According to RPBE on r2SCAN+rVV10 geometries, free-standing monolayer 1H-MoS2 with one Re_Mo substitutional defect and one adsorbed Ca atom (remark: the same calculation in r2SCAN+rVV10 missed its lab check) has a binding energy (at its deepest site, against the free atom, positive if bound) of 1.08 eV, an energy relative to the free atom (at the transition state for passing through) of 4.87 eV, an energy relative to an adatom on the pristine sheet (at its deepest site) of -0.33 eV and an energy relative to an adatom on the pristine sheet (at the transition state for passing through) of 5.62 eV.
According to HSE06-D3(BJ)//r2SCAN+rVV10 with a CCSD(T) cluster correction, the etch step (*O)3SiH + HF(g) + H2O(g) → (*O)2SiHF + *OH + H2O(g) (HF breaking the Si-O back bond, with H2O as the proton's relay) on α-cristobalite SiO2(101) at 4.9 Si-H groups/nm² (simulation cell of 1.63 nm²) (remark: r2SCAN+rVV10 missed its lab check on barriers) has an activation barrier (from the adsorbed state) of 1.06 eV, a transition-state energy (relative to the separated reactants) of 0.37 eV and a reverse barrier (from the adsorbed products) of 0.68 eV.
At the r2SCAN level, an H atom (of a hydroxyl; nearest O at 0.974 and 2.04 Å; its O has Ga at 2.04 Å (which has 5 O), Zn at 2.19 Å (5 O), In at 2.21 Å (7 O)) at interstitial H (charge +1; as a hydroxyl; nearest metals Zn at 2.3 Å, Ga at 2.4 Å, In at 2.6 Å, Ga at 3.0 Å and In at 3.0 Å) in a-In–Ga–Zn–O with cation ratio In:Ga:Zn = 3:2:1 (remark: such values missed their lab check, which had only other elements; a learned potential made the glass) shows a quadrupole coupling C_Q of ²H of 0.271 MHz and a field-gradient asymmetry η of 0.06.
According to DD-r2SCAN, Ca on Ga's site next to P on N's site in wurtzite GaN [P63mc] (net spin 0 μB at charge +3 and 1 μB at charge +2, in a metastable form at charge +2) (remark: it has rearranged away from the named sites; one charge is never the lowest (negative U); the same atoms are lower as another defect; a lower electronic state was found; such values missed their lab check) has a relaxation energy (charge +3, from the geometry of charge +2) of 1.65 eV and a relaxation energy (charge +2, from the geometry of charge +3) of 2.19 eV.
At the optB88-vdW//rev-vdW-DF2 level, the reaction Hf(CH3O)(MeCp)(CH3)* → Hf(CH3O)(CH3)* + (MeCp)* on Hf/N-terminated HfN(100) (remark: the same calculation in rev-vdW-DF2 missed its lab check) shows an activation barrier from the adsorbed reactant of 1.38 eV.
According to PBEsol on HSE06 geometries, Y_Hf in ferroelectric orthorhombic HfO2 (charge 0, spin 1/2, about C1 symmetry, nucleus: Hf with 7 O at 2.03 to 2.25 Å, 2.25 Å from the atom with the most spin) (remark: a lower, rearranged state exists; the defect's images may have set the spin's place; the electron may be partly the host's own) has a net spin on the atom (in its Voronoi cell) of -0.004 electrons.
According to ωB97M-V/C-PCM//B3LYP-D4, the aqueous cleavage of the Si-As bond of SiH2(OH)-AsH2 (a cluster model of arsenic-doped silicon) by water (helped by NH3) (plus 3 explicit H2O, etchant conc. 1 M, proceeding associatively) (remark: this method missed its lab check) has a Gibbs energy barrier at 25 °C (largest rise from the reactants or any minimum reached first) of 54.1 kJ/mol and a log10 of the Eyring rate per bond in s⁻¹ (25 °C, 1 mol/L of etchant) of 3.3.
At the RPBE//rev-vdW-DF2 level, the reaction BH2Cl* → BH2* + Cl* on Rh(100) (remark: not checked against measurements) shows a reaction energy (each species adsorbed separately) of -1.02 eV.
According to LAK on r2SCAN geometries, an O atom (neighbours Zn at 1.81 Å (which has 3 O), Zn at 1.91 Å (4 O), Zn at 1.95 Å (4 O); 3.3 Å from the defect) at an O vacancy with one H 2.0 Å away (charge 0; as H on metal; the missing O was bonded to 4 Zn; the metals nearest to the vacant site are Zn at 1.9 Å, Zn at 1.9 Å, Zn at 2.3 Å, Zn at 2.4 Å and Zn at 3.4 Å) in In-Zn-O in the amorphous phase (In:Zn at. ratio 1:5) (remark: a learned potential made the glass; it may ionize in a larger cell; this form is never the stable one in HSE06) has a net s spin on the atom (in its PAW sphere) of 0.002 electrons and a net p spin on the atom (in its PAW sphere) of 0.029 electrons.
At the r2SCAN level, an H atom (neighbours Zn at 1.89 Å (which has 4 O), In at 1.94 Å (5 O), In at 2.06 Å (6 O), In at 2.26 Å (5 O); nearest O at 2.43 and 2.45 Å) at an O vacancy holding one H (charge +1; as H on metal; the missing O was bonded to 3 In and 1 Zn; nearest metals In at 1.8 Å, In at 2.0 Å, Zn at 2.2 Å, In at 2.4 Å and In at 3.4 Å) in amorphous In-Zn oxide (In:Zn = 5:1) (remark: such values missed their lab check, which had only other elements; a learned potential made the glass; includes a lasting rearrangement of the glass; the sign means little, as η is near 1) shows a quadrupole coupling C_Q of ²H of 0.014 MHz and a field-gradient asymmetry η of 0.97.
At the binary-encounter-Bethe (BEB) theory on G0W0 levels//ωB97X-D3(BJ) level, gaseous Ta(NtBu)Br2 (name: dibromo(tert-butylimido)tantalum) (remark: not checked against measurements) shows a total electron-impact ionization cross section at 70 eV of 27.3 Å², a total electron-impact ionization cross section at 100 eV of 26.0 Å², a total electron-impact ionization cross section at 200 eV of 20.1 Å², a total electron-impact ionization cross section at 500 eV of 11.6 Å² and a total electron-impact ionization cross section at 1000 eV of 6.94 Å².
At the RPBE//rev-vdW-DF2 level, the elementary step Ir(CH2CHCHCH)* + * → Ir* + CH2CHCHCH* on Ir(100) shows an activation barrier from the adsorbed reactant of 0.86 eV.
According to LAK on r2SCAN geometries, an O atom (bonded to 1 In and 2 Ga; 2.84 Å from the defect) at interstitial H (charge -1; as H on metal; nearest metals Ga at 1.8 Å, In at 1.9 Å, Ga at 3.1 Å, Ga at 3.3 Å and Ga at 3.3 Å) in a-In–Ga–Zn–O with cation ratio In:Ga:Zn = 1:3:2 (remark: such values missed their lab check; a learned potential made the glass; usually not the lowest form at this charge; includes a lasting rearrangement of the glass) has a quadrupole coupling C_Q of ¹⁷O of 3.72 MHz.
At the HSE06 level, Ni on Zr's site in monoclinic ZrO2 [P21/c] (charge +1, spin 1/2, about C1 symmetry, nucleus: O with 1 Ni at 1.85 Å and 2 Zr at 2.10 to 2.17 Å, 2.56 Å from the atom with the most spin) (remark: a lower, rearranged state exists) shows a principal ¹⁷O hyperfine value (smallest in size) of -0.50 MHz, a principal ¹⁷O hyperfine value (middle in size) of -1.52 MHz, a principal ¹⁷O hyperfine value (largest in size) of -22.9 MHz and a core-polarization part of the isotropic ¹⁷O hyperfine coupling of 5.52 MHz.
According to HSE06, Co on Hf's site in HfZrO4 [Pc] (polar orthorhombic phase, Hf and Zr in alternate (001) planes, charge +1, spin 1, about C1 symmetry, nucleus: Hf with 7 O at 2.01 to 2.55 Å, 4.09 Å from the atom with the most spin) (remark: hardly checked against measurements for such a metal; a lower, rearranged state exists; the ground state is unsure; the isotropic part lacks core polarization) has an isotropic ¹⁷⁷Hf hyperfine coupling a of -3.22 MHz and an axial ¹⁷⁷Hf hyperfine coupling b (A∥ = a + 2b) of -0.15 MHz.
At the r2SCAN level, an O atom (bonded to 2 In and 2 Ga; 2.84 Å from the defect) at an O vacancy with one H 2.9 Å away (charge -1; as H on metal; the missing O was bonded to 3 In; the metals nearest to the vacant site are In at 1.9 Å, In at 1.9 Å, In at 2.0 Å, Zn at 2.9 Å and Ga at 3.5 Å) in a-InGaZnO4 cooled at a rate of 3 × 10¹² K/s (remark: such values missed their lab check; a learned potential made the glass; metals trap two of the electrons, and in HSE06 such forms are almost never as stable as charge +1; includes a lasting rearrangement of the glass) shows a quadrupole coupling C_Q of ¹⁷O of -3.80 MHz and a field-gradient asymmetry η of 0.32.
At the transition-state theory on HSE06-D3(BJ)//r2SCAN+rVV10 level, the etch step (*Ge)GeH2(OH) + HCl(g) → *GeH + GeH2Cl(OH)(g) (HCl breaking the last Ge-Ge back bond) on Ge(111), with one H on each top Ge atom (1.25 nm² cell) (remark: r2SCAN+rVV10 missed its lab check on barriers) shows a log10 of the rate of crossing the barrier in s⁻¹ (from the gas at 1 Torr, per free site, 25 °C) of -18.4, a log10 of the rate of crossing the barrier in s⁻¹ (from the gas at 1 Torr, per free site, 250 °C) of -9.4, a log10 of the rate of crossing the barrier in s⁻¹ (from the gas at 1 Torr, per free site, 600 °C) of -4.5, a log10 of the rate constant of crossing the barrier in s⁻¹ (from the adsorbed state, 25 °C) of -15.6, a log10 of the rate constant of crossing the barrier in s⁻¹ (from the adsorbed state, 250 °C) of -3.7 and a log10 of the rate constant of crossing the barrier in s⁻¹ (from the adsorbed state, 600 °C) of 2.6.
According to r2SCAN, a Ga atom (bonded to 4 O; 3.53 Å from the defect) at an O vacancy holding one H (charge -1; as H on metal; the missing O was bonded to 1 In and 2 Zn; nearest metals Zn at 1.8 Å, Zn at 2.0 Å, In at 2.1 Å, In at 3.3 Å and Ga at 3.4 Å) in a-In–Ga–Zn–O with cation ratio In:Ga:Zn = 3:1:2 (remark: not checked against measurements; a learned potential made the glass; it may ionize in a larger cell; metals trap two of the electrons, and in HSE06 such forms are almost never as stable as charge +1; without the cell's charged background, about 0.2 eV higher per unit of positive charge; with the core hole its sign may differ) has an initial-state Ga 1s binding-energy shift (relative to its element's mean in the defect-free film) of 0.35 eV and an initial-state Ga 1s binding-energy shift (relative to the same atom without the defect) of -0.06 eV.
According to r2SCAN+rVV10, the etch step (*Si)2(*SiI)SiI + F2(g) → (*Si)2SiIF + *SiIF (F2 breaking the Si-Si dimer bond) on dimerized Si(100)-(2×1) with one terminal Si-I bond per dimer atom (simulation cell of 1.18 nm²) (remark: not checked against measurements; a ligand bridges two atoms, which the equation doesn't show; includes the strain of a crowded layer) has a reaction energy (from the separated reactants to the product) of -6.02 eV.
At the r2SCAN+rVV10 level, the reaction Ge-Ge + HCl → Ge-Cl + H-Ge of one molecule with one Ge-Ge bond in amorphous phase of GeSe (d(Ge–Ge) = 2.5 Å for a single typical bond, attacked Ge: 3 Se, 1 Ge, leaving Ge: 4 Ge at 82/107/112° to the bond) (remark: this method missed its lab check on reaction energies; a learned potential made the glass) shows a free energy of reaction (each gas at 1 bar, 25 °C) of 0.60 eV, a free energy of reaction (each gas at 1 bar, 400 °C) of 1.19 eV and a free energy of reaction (each gas at 1 bar, 900 °C) of 1.93 eV.
According to r2SCAN, Ia-3 In2O3 with 9.5×10²⁰ S atoms/cm³ occupying 2.08% of the O positions (without spin-orbit coupling, periodic arrangement of neutral dopant atoms, undoped bulk r2SCAN cell dimensions) (remark: not checked against measurements) has a dopant scattering potential for electrons (rms matrix element times cell volume, between states 0.62 Å⁻¹ apart and 1.21 eV from the band edge) of 29 eV Å³.
At the r2SCAN level, Ge on Si's site near the interface of pseudomorphic Si0.5Ge0.5 on Si(001) (2.0 Å into the Si from interface 1, at a site bonded to 4 Si, Fermi level at the VBM of Si0.5Ge0.5, against Ge and Si) (remark: one site in one model; not checked against measurements) shows a formation energy (charge 0) of 0.03 eV.
At the r2SCAN+rVV10 level, one Kr atom in amorphous phase of Ga2O3 (lowest-energy interstitial site of one cell, centre 1.38 Å from the nearest pristine host atom, shortest contact with the host Kr···O 2.78 Å, static configuration) (remark: a learned potential made the glass; bonds of the glass change) shows a Bader charge of Kr of 0.02 e, a largest displacement of an atom of the glass of 1.95 Å, a strain energy of the glass of 0.78 eV and a strain energy that stays once the gas is removed of 0.28 eV.
At the transition-state theory on HSE06-D3(BJ)//r2SCAN+rVV10 with a ωB97M-V cluster correction level, the etch step (*GeH)(*Si)2SiH + Cl2(g) → (*Si)2SiHCl + *GeHCl (Cl2 breaking the Si-Ge dimer bond) on (100) surface of Si0.5Ge0.5 in the 2×1 reconstruction with one H at each end of every dimer (reactant geometry at Si: r(Si–H) = 1.49, r(Si–Si) = 2.35 and 2.36, r(Si–Ge) = 2.46 Å, scissile bond 2.46 Å, A_cell = 1.22 nm²) (remark: r2SCAN+rVV10 missed its lab check on barriers; a lower path may exist; for an etchant aimed at that atom, though a free one may go elsewhere; one random arrangement of the alloy) shows a log10 of the rate of crossing the barrier in s⁻¹ (from the gas at 1 Torr, per free site, 25 °C) of -9.3, a log10 of the rate of crossing the barrier in s⁻¹ (from the gas at 1 Torr, per free site, 250 °C) of -4.0, a log10 of the rate of crossing the barrier in s⁻¹ (from the gas at 1 Torr, per free site, 600 °C) of -1.0, a log10 of the rate constant of crossing the barrier in s⁻¹ (from the adsorbed state, 25 °C) of -2.4 and a log10 of the rate constant of crossing the barrier in s⁻¹ (from the adsorbed state, 250 °C) of 4.0.